{"compound": "LiNb2N3", "space_group": "C2/m, monoclinic", "method": "a learned potential, on a structure that the potential relaxed and DFT didn't", "equilibrium volume V0 from ML force field relaxation only (no DFT relaxation) [Å3/atom]": 9.96, "MLFF formation energy E_form of the MLFF-optimised structure without DFT re-optimisation [eV atom⁻¹]": -1.134, "machine-learned force field energy above the hull of competing phases (MLFF-optimised geometry, not optimised by DFT) [meV atom⁻¹]": 23}
{"compound": "Au3S8", "space_group": "R-3", "method": "a learned potential, on a structure that the potential relaxed and DFT didn't", "equilibrium volume V0 from ML force field relaxation only (no DFT relaxation) [Å3/atom]": 25.37, "MLFF formation energy E_form of the MLFF-optimised structure without DFT re-optimisation [eV atom⁻¹]": 0.193, "machine-learned force field energy above the hull of competing phases (MLFF-optimised geometry, not optimised by DFT) [meV atom⁻¹]": 193}
{"compound": "KAu2Bi4", "space_group": "I4/mmm", "method": "a learned potential, on a structure that the potential relaxed and DFT didn't", "equilibrium volume V0 from ML force field relaxation only (no DFT relaxation) [Å3/atom]": 37.02, "MLFF formation energy E_form of the MLFF-optimised structure without DFT re-optimisation [eV atom⁻¹]": 0.107, "machine-learned force field energy above the hull of competing phases (MLFF-optimised geometry, not optimised by DFT) [meV atom⁻¹]": 259}
{"compound": "CuZnGa", "space_group": "P63/mmc, hexagonal", "method": "a learned potential, on a structure that the potential relaxed and DFT didn't", "equilibrium volume V0 from ML force field relaxation only (no DFT relaxation) [Å3/atom]": 14.39, "MLFF formation energy E_form of the MLFF-optimised structure without DFT re-optimisation [eV atom⁻¹]": 0.065, "machine-learned force field energy above the hull of competing phases (MLFF-optimised geometry, not optimised by DFT) [meV atom⁻¹]": 174}